Simulation summary

compound, space group, case, functional, result, lab value
SnMo6S8, "R-3, rhombohedral", -, r2SCAN, ρ_calc 5.57 g/cm3; energy relative to the most stable decomposition products 28 meV/atom; E_coh per atom 4.78 eV atom⁻¹; total density of states (TDOS) at EF 0.70 per eV per atom, -
Ag2Te2Se, R-3m, -, r2SCAN+rVV10, ρ_calc 7.07 g/cm3; energy relative to the most stable decomposition products 70 meV/atom; E_coh per atom 2.81 eV atom⁻¹; total density of states (TDOS) at EF 0.48 per eV per atom, -
Mo2N, I41/amd, -, r2SCAN, ρ_calc 9.53 g/cm3; energy relative to the most stable decomposition products 44 meV/atom; E_coh per atom 5.67 eV atom⁻¹; total density of states (TDOS) at EF 0.68 per eV per atom, "density 9.3 g/cm³ (β, tetragonal)"
lutetium hafnate pyrochlore, -, -, r2SCAN+rVV10, ρ_calc 9.86 g/cm3; energy relative to the most stable decomposition products 88 meV/atom; E_coh per atom 7.68 eV atom⁻¹, "Lu2Hf2O7 (disordered fluorite, Fm-3m): density 9.4 g/cm³ (approximate value)"
PdSc7Hf16N16, "Fmmm, orthorhombic", -, PBEsol, ρ_calc 10.60 g/cm3; energy relative to the most stable decomposition products 196 meV/atom; total density of states (TDOS) at EF 0.43 per eV per atom, -
GdPd3, "Pm-3m, cubic", -, r2SCAN, ρ_calc 11.36 g/cm3; energy relative to the most stable decomposition products -157 meV/atom; E_coh per atom 4.93 eV atom⁻¹; total density of states (TDOS) at EF 0.27 per eV per atom, -
Na2TeO4, Pbcn, -, r2SCAN+rVV10, ρ_calc 4.40 g/cm3; energy relative to the most stable decomposition products -17 meV/atom; E_coh per atom 3.91 eV atom⁻¹, "density 4.28 g/cm³ (orthorhombic, measured density)"
Ra2HoAsO6, Fm-3m, -, r2SCAN, ρ_calc 9.22 g/cm3; energy relative to the most stable decomposition products 92 meV/atom, -
Ba15PbZr4Ti12O48, Cm, no spin, HSE06, ρ_calc 6.18 g/cm3, -
Hf4TiN4, "I4/m, tetragonal", -, r2SCAN, ρ_calc 12.14 g/cm3; energy relative to the most stable decomposition products 52 meV/atom; E_coh per atom 7.24 eV atom⁻¹; total density of states (TDOS) at EF 0.38 per eV per atom, -
LiTi2Ir3, "P-3m1, trigonal", -, r2SCAN, ρ_calc 13.50 g/cm3; energy relative to the most stable decomposition products -54 meV/atom; E_coh per atom 6.26 eV atom⁻¹; total density of states (TDOS) at EF 0.09 per eV per atom, -
Ni6Zn3In, P21/m, -, PBEsol, ρ_calc 9.25 g/cm3; energy relative to the most stable decomposition products 26 meV/atom; total density of states (TDOS) at EF 0.52 per eV per atom, -